Computed values

When the (100) surface of CaTiN2 (space group Pmmn) (7.2 Å film) is calculated with PET-OMAD-S (machine-learned potential), the specific surface energy is 1.25 J m⁻².

We ran r2SCAN on the (110) surface of LaSc5Zn4 (space group P4/mmm) (9.4 Å film) and found that its specific surface energy is 1.26 J m⁻².

When the (11-20) surface of HgAs2 (space group P-3m1) (5.5 Å thick) is calculated with vdW-DF3-opt2 (remark: doubtful: it includes the strain energy of another functional's geometry), the specific surface energy is 0.49 J m⁻².

We ran HSE12s on the (100) surface of FeCoPt (space group I4mm) (6.7 Å film) (remark: doubtful: it includes the strain energy of another functional's geometry) and found that its specific surface energy is 2.02 J m⁻².

When the (001) surface of GdNbO4 (space group P2/c) (10.6 Å film) is calculated with PBEsol, the specific surface energy is 0.98 J m⁻².

We ran PET-OMAD-S+D3(BJ) (machine-learned potential) on the (100) surface of Al3As2Sb (space group Pmn21) (12.4 Å film) and found that its specific surface energy is 0.94 J m⁻².

When the (110) surface of La2NSeF (space group C2/m) (11.4 Å thick) is calculated with r2SCAN, the specific surface energy is 0.92 J m⁻².

When the (010) surface of YHf5N6 (space group C2/m) (4.8 Å thick) is calculated with HSE06 (remark: doubtful: it includes the strain energy of another functional's geometry), the specific surface energy is 3.39 J m⁻².

When the (001) surface of BaPdIn (space group C2/m) (11.4 Å film) is calculated with HSE06 (remark: doubtful: it includes the strain energy of another functional's geometry), the specific surface energy is 0.41 J m⁻².

We ran AM05 on the (010) surface of MgHgS2 (space group Pna21) (12.2 Å thick) (remark: doubtful: it includes the strain energy of another functional's geometry) and found that its specific surface energy is 0.37 J m⁻².

When the (100) surface of Ba2O (space group P4/nmm) (7.6 Å thick) is calculated with r2SCAN+SOC, the specific surface energy is 0.32 J m⁻².

When the (010) surface of InGa3PAs3 (space group P1) (6.0 Å film) is calculated with PBEsol, the specific surface energy is 0.69 J m⁻².

We ran r2SCAN on the (110) surface of MgScRhPt (space group F-43m) (6.7 Å thick) and found that its specific surface energy is 1.58 J m⁻².

When the (11-20) surface of CaMgAu2 (space group R-3m) (9.3 Å film) is calculated with BLYP (remark: doubtful: it includes the strain energy of another functional's geometry), the specific surface energy is 0.73 J m⁻².

When the (110) surface of Mn3Fe4 (space group C2/m) (7.6 Å film) is calculated with MEAM (force field), the specific surface energy is 2.02 J m⁻².

We ran mBEEF on the (110) surface of CsRb4Br5 (space group I4/mmm) (6.9 Å thick) (remark: doubtful: it includes the strain energy of another functional's geometry) and found that its specific surface energy is 0.12 J m⁻².